r2SCAN+rVV10 run on rhombohedral InGeSe (R-3m, no. 166) finished: vacuum level difference across the freestanding monolayer = 0.00 eV
vdW-DF3-opt2 run on 2H-gallium(II) sulfide finished: vacuum level difference across the freestanding monolayer = 0.00 eV
r2SCAN+D4 run on trigonal WSeS (tungsten sulfoselenide) (P-3m1, no. 164) finished: vacuum level difference across the freestanding monolayer = 0.72 eV
r2SCAN+rVV10 run on HfSe3 (P21/m) finished: vacuum level difference across the freestanding monolayer = 0.00 eV
vdW-DF-cx run on rhombohedral Bi2MgTe4 (R-3m, no. 166) finished: vacuum level difference across the freestanding monolayer = 0.00 eV